When a C vacancy (charge 0; 3.8 Å into the 4H-SiC from the interface; nearest its centre are Si at 1.8 Å, Si at 1.8 Å and Si at 1.8 Å) in a stack of heterostructure of SiO$_2$ on 4H-SiC with (11$\bar{2}$0) substrate orientation is calculated with PBEsol on HSE06 geometries (remark: atoms' shifts narrowly missed their lab check; one small model of the interface), the defect-induced C 1s BE shift without final-state effects (one atom 3.1 Å from the defect center, lower signed value of the 2 site types there) is -0.11 eV, the defect-induced C 1s BE shift without final-state effects (mean of 4 atoms 3.1 Å from the defect center, higher signed value of the 2 site types there) is -0.04 eV, the defect-induced C 1s BE shift without final-state effects (one atom 3.2 Å from the defect center, lower signed value of the 2 site types there) is -0.19 eV, the initial-state C 1s core-level shift (CLS) in binding energy due to the defect for a single atom at 3.2 Å from its centre (higher in value of 2 inequivalent sites there) is -0.10 eV and the initial-state Si 2p BE with the defect minus that without it, for one atom 3.5 Å from the defect center is 0.01 eV.